{"compound": "Ti₅Ge₂Si", "space_group": "No. 69", "system": "Si-site In (In(Si)), 1 in 4", "method": "r2SCAN+SOC", "electronic DOS in a window of about ±0.4 eV centered on the Fermi energy [states/eV per atom]": 1.021}
{"compound": "HfTa₃C₂As₂(112̄0) slab", "space_group": "No. 156", "system": "6.6 Å film", "method": "PBEsol", "electronic DOS in a window of about ±0.2 eV centered on the Fermi energy [states/eV per atom]": 0.538}
{"compound": "Cd4HgTe5", "space_group": "I-4m2", "system": "(100) surface, 9.2 Å film", "method": "r2SCAN+D3(BJ)-ATM", "remark": "doubtful: it includes the strain energy of another functional's geometry", "surface energy γ [J/m^2]": 0.3}
{"compound": "CaOCl", "space_group": "No. 12", "method": "MACE-MPA-0+D3(BJ) (machine-learned potential)", "G_VRH [GPa]": 20.35, "E_VRH [GPa]": 51.78, "Hill-averaged Poisson ratio": 0.273}
{"compound": "Y₄Ge₂N(001) slab", "space_group": "No. 139", "system": "15.1 Å film", "method": "PBEsol", "electronic DOS in a window of about ±0.2 eV centered on the Fermi energy [states/eV per atom]": 0.626}
{"compound": "NbW₄Mo₅(101) slab", "space_group": "No. 123", "system": "9.3 Å film", "method": "AM05", "remark": "doubtful: it includes the strain energy of another functional's geometry", "surface energy γ [J/m^2]": 3.9}
{"compound": "CsGdSe₂", "space_group": "No. 166", "method": "r²SCAN", "volume [Å³ per atom]": 33}
{"compound": "Ca4Cu", "space_group": "P-1", "system": "Li substituting for Cu, 1 in 6", "method": "rev-vdW-DF2", "substitution energy E_sub [eV]": 0.5}
{"compound": "Sc4Au3In", "space_group": "R-3m", "method": "PET-MAD-S 1.6 (machine-learned potential)", "formation enthalpy [eV per atom]": -0.8}
{"compound": "Sr6SiSn2", "space_group": "P-62m", "system": "(10-10) surface, 14.9 Å film", "method": "PBEsol", "surface energy γ [J/m^2]": 0.6}
{"compound": "HPbOI", "system": "O-site P (P(O)) in a sheet, 25% P", "method": "PBEsol", "remark": "doubtful", "electron work function [eV]": 4.6}
{"compound": "PbMn₂I₆", "space_group": "No. 12", "system": "sheet, 2 layers", "method": "rVV10", "largest local spin magnetic moment μ_spin [μ_B]": 4.534}